Computed values

a learned potential, on slabs that it relaxed and DFT didn't run on Na2Si6O13 [C2/c] finished: ⟨γ⟩_Wulff (MLIP-relaxed slabs, not DFT-relaxed) = 0.76 J/m2, percentage area of the dominant form in the equilibrium habit, from slabs optimised with a machine-learned interatomic potential and not DFT = 73 %, Wulff shape flatness (MLIP-relaxed slabs, no DFT relaxation) = 4.59, elongation of the Wulff construction from slabs optimized with a machine learning interatomic potential but not with DFT = 1.09, equilibrium morphology sphericity (slabs optimised by ML potential, not by DFT) = 0.62
DFT (r2SCAN) run on Mg3Pd4Si [P4/mmm], (110) surface finished: surface energy σ = 1.08 J/m2
r²SCAN+U run on GeMo7Si16O48 [P2] finished: incompressibility = 122 GPa
DFT (r2SCAN) run on Pt4NiCo4 [C2/m] finished: ΔH_f = -0.07 eV atom⁻¹